Calculated properties

Mg-substituted polar orthorhombic Hf₀.₅Zr₀.₅O₂ with Mg on 3.12% of cation sites and 1.56% of the O sites vacant to compensate it, (001) film at -1% biaxial strain, one quasi-random Zr16Hf15MgO63 cell, single domain, axis 1 the long one and 3 along the polarization as counted from fluorite
functional: DFT (PBEsol)
remark: not checked against measurements
piezoelectric modulus e33: -0.94 C/m2
piezoelectric modulus e31: -0.89 C/m2
piezoelectric modulus e32: -1.50 C/m2
piezoelectric modulus e15: -0.10 C/m2
piezoelectric modulus e24: 0.79 C/m2

aluminum-doped R3m InGaZnO₄ with a dopant concentration of 3.1×10²¹ cm⁻³ (25% of the zinc sites), crystal with Ga and Zn in separate layers, periodic array of neutral dopants, at the undoped r2SCAN lattice, no spin-orbit coupling
functional: HSE06 on r2SCAN geometries
remark: not checked against measurements; the valence band edge is ill-defined
ΔE on doping of the lowest split VBM level: -0.805 eV
spectral weight in the lowest-energy level arising from valence band edge splitting: 17 %
valence band edge shift due to doping (second split component from the bottom): -0.630 eV
SW of the 2nd-lowest VBM sublevel: 14 %
shift on doping of the third-lowest level into which the valence band edge splits: -0.302 eV
spectral weight of the third-lowest level into which the valence band edge splits: 37 %